First-principles data

compound  case  functional  remark  impurity segregation energy with respect to the substitutional position in bulk Mo (negative = attractive) [eV]
P at the Σ5 (210)/[001] symmetric tilt GB in body-centred cubic Mo  Mo-site substitution at the site of greatest compression, GB area per solute 0.89 nm²  r2SCAN  this method missed its lab check  -0.85